DFT results

[PET-OMat-S (machine-learned potential)] Ru2Ir2Co (Immm): G_Hill = 178.7 GPa, isotropic Young's modulus in the Voigt–Reuss–Hill (VRH) scheme = 441.3 GPa, Poisson's ratio ν_H in the Hill approximation = 0.235, longitudinal sound speed in the polycrystalline material = 5.699 km/s, aggregate shear-wave velocity V_S = 3.356 km/s, elastic-constant Debye temperature T_D = 464.9 K
[PET-OMAD-S (machine-learned potential)] CaLaPb6 (Fm-3m): G_Hill = 13.28 GPa, isotropic Young's modulus in the Voigt–Reuss–Hill (VRH) scheme = 35.96 GPa, maximum phonon frequency at Γ (simulation cell) = 135.2 cm^-1, LaPb3–CaPb3 mixing energy (Pm-3m endmembers as reference) = -2.897 meV/atom, Poisson's ratio ν_H in the Hill approximation = 0.353, longitudinal sound speed in the polycrystalline material = 2.411 km/s
[PET-OMAD-S (machine-learned potential)] LaMo2Si2C (P4/mmm): G_Hill = 90.14 GPa, isotropic Young's modulus in the Voigt–Reuss–Hill (VRH) scheme = 227.5 GPa, stiffness matrix element C11 = 349.6 GPa, stiffness matrix element C12 = 81.36 GPa, stiffness matrix element C13 = 84.95 GPa, stiffness matrix element C33 = 248.9 GPa
[GGA-PBEsol] LaO6Sr2Ta (R-3, no. 148): G_Hill = 48.79 GPa, isotropic Young's modulus in the Voigt–Reuss–Hill (VRH) scheme = 129.8 GPa, stiffness matrix element C11 = 230.6 GPa, stiffness matrix element C12 = 112.9 GPa, stiffness matrix element C13 = 73.72 GPa
[GGA-PBEsol] Bi4Pd3PtSc4 (P-43m, no. 215): G_Hill = 42.20 GPa, isotropic Young's modulus in the Voigt–Reuss–Hill (VRH) scheme = 111.0 GPa, stiffness matrix element C11 = 147.4 GPa, stiffness matrix element C12 = 76.36 GPa, stiffness matrix element C44 = 47.36 GPa, Poisson's ratio ν_H in the Hill approximation = 0.315
[optB88-vdW] AgBr4LiZn (I-4, no. 82): G_Hill = 5.45 GPa, isotropic Young's modulus in the Voigt–Reuss–Hill (VRH) scheme = 14.94 GPa, stiffness matrix element C11 = 26.45 GPa, stiffness matrix element C12 = 20.95 GPa, stiffness matrix element C13 = 15.97 GPa, stiffness matrix element C33 = 20.48 GPa
[SevenNet-l3i5 (machine-learned potential)] BaPd2Si (R-3m): G_Hill = 20.19 GPa, isotropic Young's modulus in the Voigt–Reuss–Hill (VRH) scheme = 55.72 GPa, stiffness matrix element C11 = 122.9 GPa, stiffness matrix element C12 = 74.82 GPa, stiffness matrix element C13 = 54.47 GPa, stiffness matrix element C33 = 94.80 GPa
[MACE-MPA-0 (machine-learned potential)] AgPd2Sb (Fm-3m, no. 225): G_Hill = 19.84 GPa, isotropic Young's modulus in the Voigt–Reuss–Hill (VRH) scheme = 56.15 GPa, stiffness matrix element C11 = 122.5 GPa, stiffness matrix element C12 = 104.5 GPa, stiffness matrix element C44 = 33.44 GPa, Poisson's ratio ν_H in the Hill approximation = 0.415
[r²SCAN] TiSi4C5 (I-4m2): G_Hill = 120.3 GPa, isotropic Young's modulus in the Voigt–Reuss–Hill (VRH) scheme = 303.5 GPa, stiffness matrix element C11 = 468.0 GPa, stiffness matrix element C12 = 30.24 GPa, stiffness matrix element C13 = 134.5 GPa
[SevenNet-0 (machine-learned potential)] Ag2V (P6/mmm, no. 191) (remark: not the ground state): G_Hill = 36.55 GPa, isotropic Young's modulus in the Voigt–Reuss–Hill (VRH) scheme = 99.79 GPa, stiffness matrix element C11 = 198.4 GPa, stiffness matrix element C12 = 114.9 GPa, stiffness matrix element C13 = 44.24 GPa, stiffness matrix element C33 = 309.8 GPa
[MACE-MPA-0 (machine-learned potential)] Ca2LaBiO6 (C2/m): G_Hill = 45.47 GPa, isotropic Young's modulus in the Voigt–Reuss–Hill (VRH) scheme = 119.9 GPa, Poisson's ratio ν_H in the Hill approximation = 0.319, longitudinal sound speed in the polycrystalline material = 5.541 km/s, aggregate shear-wave velocity V_S = 2.858 km/s, elastic-constant Debye temperature T_D = 381.0 K
[PET-OMAD-S (machine-learned potential)] InN2Y (I4_1/amd, no. 141): G_Hill = 93.83 GPa, isotropic Young's modulus in the Voigt–Reuss–Hill (VRH) scheme = 236.6 GPa, stiffness matrix element C11 = 267.1 GPa, stiffness matrix element C12 = 82.69 GPa, stiffness matrix element C13 = 120.8 GPa, stiffness matrix element C33 = 317.3 GPa